Simulation summary

Si dangling bond backed by two O and one Si near the SiO2/Si(001) interface (model 2), 0.9 Å into the amorphous SiO2 from interface 1, total charge 0, reaction: Si-Cl + H2O → Si-OH + HCl / r²SCAN+rVV10 (remark: one path at one site in one model; not checked against measurements) / forward energy barrier 1.42 eV / reverse reaction barrier 1.63 eV / reaction energy ΔEr (EFS − EIS) -0.21 eV
near-interface Ga dangling bond backed by three N, SiO2 on the polar faces of Al0.25Ga0.75N, 0.6 Å into the Al0.25Ga0.75N from interface 1, the metal face, (0001), of Al0.25Ga0.75N against SiO2, total charge 0, reaction: among the atoms of Ga-H + HF, a step that breaks Ga-H and F-H and forms Al-F and H-H / r²SCAN+rVV10 (remark: one path at one site in one model; a more direct path may be much lower; an end point may not be fully relaxed; the path dips below its start; not checked against measurements) / forward energy barrier 0.10 eV
V_O near the Al2SiO5/GaN(0001) interface, 0.8 Å into the amorphous Al2SiO5 from interface 1, the Ga face, (0001), of GaN against Al2SiO5, total charge 0, reaction: the O vacancy + H2 → 2 H on its cations / RPBE (remark: one path at one site in one model; the reactants have a lower arrangement; not checked against measurements) / forward energy barrier 0.53 eV / reaction energy ΔEr (EFS − EIS) -0.69 eV
vacant O site near the boundary between a nitrided SiO2 film and the polar faces of the 4H polytype of SiC, 0.6 Å into the amorphous SiO2 from interface 2, the C face, (000-1), of 4H-SiC against nitrided SiO2, total charge +1, reaction: among the atoms of Si-H-C, a step that breaks C-H and forms C-Si and O-H / HISS (remark: one path at one site in one model; a more direct path may be much lower; not checked against measurements) / forward energy barrier 1.60 eV